Q: What does r2SCAN ΔSCF on r2SCAN+rVV10 geometries give for a surface N atom (bonded to 2 Si, and to Hf of the adsorbate; 1.5 Å below the adsorbate-free surface's top heavy atom) beside the adsorbed product of the step N-HfCl3* + NH3 → N-HfCl2(NH2)* + HCl (earlier: HfCl4 binds at N-H and loses Cl as HCl) on β-Si3N4(0001) slab terminated by 6.0 NH2 and 6.0 NH per square nanometer of surface (coverage 0.67 per nm²) (remark: its lab check passed, but had no case like this; the product may have lower forms)?
A: The N 1s core-electron binding energy (CEBE) from the adsorbate-free substrate's vacuum level on a scale anchored to one measured line is 399.78 eV, the N 1s BE shift from the substrate signal is -0.64 eV, the initial-state contribution to the N 1s core-level shift relative to the substrate peak is -0.51 eV and the N 1s final-state shift vs. the substrate line is -0.13 eV.